{"compound": "tetragonal RuNbTa2", "space_group": "#123", "system": "(100) in-plane biaxial strain of -1.5%", "method": "DFT-HSE06", "volume [Å³ per atom]": 16}